Simulation summary

Formula & Symmetry & System & Theory & Remark & Result \\
\hline
monoclinic zirconium oxide & No. 14 & Pb_Zr, charge 0, atom: O with 1 Pb at 2.17 Å and 3 Zr at 2.18 to 2.27 Å, 2.2 Å from the defect & DFT-r2SCAN & - & QTAIM atomic charge of O in the ground state -1.27 e; change in O Bader charge relative to the perfect crystal 0.09 e \\
a-InGaZnO (In:Ga:Zn = 1:1:2) & - & Zn atom (neighbours O at 1.84, 1.85 and 2.01 Å; nearest metal In at 2.95 Å; 2.48 Å from the defect) at an O vacancy (charge +1; the missing O was bonded to 1 In, 1 Ga and 2 Zn; nearest metals In at 1.6 Å, Zn at 2.3 Å, Zn at 2.5 Å, Ga at 2.7 Å and Zn at 3.5 Å) & HSE06 on r2SCAN geometries & not checked against measurements; a learned potential made the glass; the isotropic part lacks core polarization; this form is never the stable one in HSE06 & ⁶⁷Zn isotropic hyperfine parameter A_iso -18.6 MHz; principal value of A(⁶⁷Zn) with the smallest magnitude -11.1 MHz; ⁶⁷Zn hyperfine principal value (intermediate in magnitude) -19.0 MHz; principal ⁶⁷Zn hyperfine coupling constant of largest magnitude -25.8 MHz \\
amorphous indium-zinc oxide (1:3 In:Zn) & - & O atom (neighbours In at 2.05 Å (which has 4 O), Zn at 2.12 Å (4 O), Zn at 2.14 Å (5 O), Zn at 2.19 Å (5 O); 2.74 Å from the defect) at an O vacancy (charge 0; the missing O was bonded to 1 In and 3 Zn; nearest metals In at 1.7 Å, Zn at 1.8 Å, Zn at 1.9 Å, Zn at 2.3 Å and Zn at 3.4 Å) & HSE06 ΔSCF on r2SCAN geometries & not checked against measurements; a learned potential made the glass & O 1s BE shift vs. mean O BE of the defect-free film 0.12 eV \\
4H-silicon carbide & No. 186 & Ni_Si, 4H polytype, charge -2, spin 1, on the hexagonal site of Si, about C3v symmetry, nucleus: Si with 4 C at 1.83 to 1.91 Å, 3.06 Å from the atom with the most spin, mean of 6 alike & DD-PBE0 on HSE06 geometries & - & Voronoi spin population of the atom 0.014 electrons \\
polar orthorhombic (Pca21) Hf0.5Zr0.5O2 with Te on 6.25% of the cation sites & - & stress-free, one quasi-random Hf15Zr15Te2O64 cell & DFT-r2SCAN & not checked against measurements & arithmetic mean of the Voigt and Reuss bulk moduli 203 GPa; polycrystalline shear modulus in the Hill approximation 107 GPa \\
gaseous 4-CF3C6H4NH2 & - & name: 4-(trifluoromethyl)aniline & binary-encounter-Bethe (BEB) theory on Hartree-Fock orbitals with an ωB97M-V threshold & not checked against measurements & total EI cross section (10 eV) 0.356 Å²; total EI cross section (12 eV) 1.04 Å²; total EI cross section (15 eV) 2.16 Å²; total EI cross section (20 eV) 4.84 Å²; total EI cross section (30 eV) 10.2 Å²; total EI cross section (50 eV) 15.5 Å² \\
N on O's site in amorphous InGaZnO4 & - & at an O site originally bonded to Ga at 1.89 Å, Zn at 2.02 Å, In at 2.18 Å & DFT-HSE06 & a learned potential made the glass; not checked against measurements, and a related check on crystals missed; one site in one model & ΔE for filling V_O with ½N2 (q = 0 → -1, EF = E_CBM, negative if favorable) -0.53 eV; ΔE for filling V_O with ½N2 (q = +2 → -1, EF = E_CBM, negative if favorable) -0.32 eV \\
amorphous ZrSiO4 & - & reaction Si-O + H2O → Si-OH + H-O of one molecule with one Si-O bond, at one 1.67 Å bond picked for a low transition state, with the attacked Si bonded to 4 O, and the leaving O to 1 Si and 2 Zr at angles of 98° and 105° to the bond, with the molecule beside it, before it reacts & r2SCAN+rVV10 & a learned potential made the glass; other bonds change too & Si–O distance (attacked atom to leaving atom) 1.67 Å; separation between the Si under attack and the incoming molecule's O 3.36 Å; separation between the incoming molecule's O and the transferred H 0.99 Å; distance between the leaving-group oxygen and the transferring hydrogen 2.87 Å \\
layered hexagonal (held flat) Al0.83Sc0.17N with Gd on 4.17% of the cation sites & - & stress-free, one quasi-random Al38Sc8Gd2N48 cell & r2SCAN+rVV10 & - & average effective coordination number of Al 4.5; average bond length of Al 1.967 Å; average effective coordination number of Gd 4.9; average bond length of Gd 2.212 Å; average effective coordination number of Sc 4.8; average bond length of Sc 2.095 Å \\
the gas-phase dissociation Rh(acac)(chd)⁻ → Rh(acac)⁻ + chd & - & acac: acetylacetonato, chd: 1,3-cyclohexadiene & ωB97M-V//ωB97X-D3(BJ) & not checked against measurements; a ground state's spin is unsure; spin-contaminated & dissociation energy D_0 2.58 eV \\
reaction Ru(PhEt)(chd)* → Ru(cyclo[CH2CHCHCHCHCH])(PhEt)* + H* on Ru(10-15) & - & PhEt: ethylbenzene, chd: 1,3-cyclohexadiene & RPBE//rev-vdW-DF2 & - & saddle-point energy with respect to the gaseous reactant -1.99 eV \\
gas-phase dissociation MoOCl(NMe2) → MoO(NMe2) + Cl & - & - & r2SCAN-D4//ωB97X-D3(BJ) & not checked against measurements; a ground state's spin is unsure & D_0 4.47 eV \\
otherwise hydrogen-terminated Si(110) surface & - & reaction C2H2(g) → C2H2* (addition to dangling bonds; one C atom bonds to each site) at two top atoms that surface each other across a trough (bare Si and bare Si), 1.25 nm² cell & transition-state theory on r2SCAN+rVV10 & this method missed its lab check on barriers & log10(rate/s⁻¹) per free site from the gas at 1 Torr, 400 °C 4.6; log10(rate/s⁻¹) per free site from the gas at 1 Torr, 600 °C 4.6; log10(rate/s⁻¹) per free site from the gas at 1 Torr, 800 °C 4.6; log10(rate/s⁻¹) per free site from the gas at 1 Torr, 1000 °C 4.6 \\
single gas-phase pair of neutral Mn and Se atoms & - & lowest electronic state found, relative to the separate atoms & scalar-relativistic Hartree-Fock & not checked against measurements & potential energy of interaction with the atoms 0.6 Å apart 775.6 eV; potential energy of interaction with the atoms 0.7 Å apart 469.4 eV; potential energy of interaction with the atoms 0.8 Å apart 290.3 eV; potential energy of interaction with the atoms 0.9 Å apart 180.9 eV; potential energy of interaction with the atoms 1 Å apart 114.4 eV; potential energy of interaction with the atoms 1.1 Å apart 73.40 eV \\
F-capped α-cristobalite SiO2 (101) facet (4.9 F per nm² before adsorption) loaded with 3.7 adsorbed HF per nm² & - & 1.63 nm² cell & r2SCAN+rVV10 & a rebuilt layer, which a real surface needn't reach & E_vac(modified) − E_vac(unmodified), each relative to the potential deep in the slab 0.18 eV \\
SiCl4 adsorbed at the fluorinated (0001) face of α-Al2O3, 15.3 bridging F per square nanometre & - & coverage 0.73 per nm², intact & rev-vdW-DF2//r2SCAN+rVV10 & not checked against measurements & adsorption energy E_ads (negative = exothermic) -0.28 eV \\